DFT results

crystal & symmetry & case & theory & remark & result \\
\hline
monoclinic ordered AuGa1.5Al0.5P3 & Cm & - & PET-OMat-S (machine-learned potential) & - & E_form -0.2 eV atom⁻¹ \\
orthorhombic HfSO5 & Pnma & - & PBE & - & mass per unit volume 4.239 g/cm^3; average distance from each atom to its closest neighbor 1.609 Å; lattice parameter along the a axis 11.69 Å; unit cell dimension b 5.578 Å; lattice parameter c 6.983 Å; mean distance between the hafnium site and the 6 closest atoms 2.100 Å \\
cubic perovskite cesium calcium fluoride & Pm-3m & - & r2SCAN0 & - & calculated minimum direct energy gap 10.58 eV \\
KInBr2 & P-3m1 & - & rSCAN & doubtful: it includes the strain energy of another functional's geometry & E_form -1.4 eV atom⁻¹ \\
monoclinic Ta2PVO10 & Pm & - & LDA & - & E_form -2.7 eV atom⁻¹ \\
tetragonal CSi7 & P-4m2 & - & PBEsol & - & compression modulus 108 GPa \\
monoclinic ordered CGe0.6Si0.4 & Cm & - & PBE & - & V/N 12 Å³ per atom \\
orthorhombic TiRuIr2O8 & Cmm2 & +1.6% strain along [010], no Poisson relaxation & PBE & - & average distance from each atom to its closest neighbor 1.986 Å; d_min(O–first shell) 1.977 Å; maximum distance from O to its first-shell neighbors 2.058 Å \\